DFT results

cobalt carbonate (CoCO3) [#62]
functional: r2SCAN+U
magnetization M: 0.00 Bohr magnetons per atom

cesium lithium neptunium bromide (CsLiNpBr6) [#163]
functional: r2SCAN+U
magnetization M: 0.33 Bohr magnetons per atom

cesium technetium bromide (CsTcBr6) [#12]
functional: r2SCAN+rVV10
magnetization M: 0.29 Bohr magnetons per atom

barium ytterbium iridium oxide (Ba2YbIrO6) [#225]
functional: r2SCAN meta-GGA
magnetization M: 0.30 Bohr magnetons per atom

magnesium nickel oxide (MgNi2O3) [#164]
functional: r2SCAN+U
magnetization M: 0.00 Bohr magnetons per atom

lithium neptunium fluoride (LiNp2F8) [#12]
functional: r2SCAN meta-GGA
magnetization M: 0.64 Bohr magnetons per atom

Co-In compound CoIn2 [#123]
functional: r2SCAN meta-GGA
magnetization M: 0.04 Bohr magnetons per atom

F5Fe2O2 [#74]
functional: r2SCAN+U
magnetization M: 0.11 Bohr magnetons per atom